DFT results

Task: estimate the r2SCAN-L result for ordered Zr0.5Ti1.5Si (No. 42).
Answer: DOS within ~0.2 eV of EF 0.529 states/eV per atom

Q: What does HSEsol give for Ni3Co5 (No. 119)?
A: The DOS within ~0.2 eV of EF is 0.346 states/eV per atom, the spin polarization P close to the Fermi level is -46.50 % and the maximum local spin moment is 2.068 μB.